DFT results

Crystal & Case & Functional & Principal ¹⁴N hyperfine value (smallest in size) [MHz] & Principal ¹⁴N hyperfine value (middle in size) [MHz] & Principal ¹⁴N hyperfine value (largest in size) [MHz] & Core-polarization part of the isotropic ¹⁴N hyperfine coupling [MHz] \\
\hline
beta-silicon nitride & Mn$_{\mathrm{Si}}$, charge 0, spin 3/2, about Cs symmetry, nucleus: N with 2 Si at 1.72 Å and 1 Mn at 1.83 Å, 1.83 Å from the atom with the most spin & DFT-HSE06 & -0.53 & -4.66 & -8.54 & 0.15 \\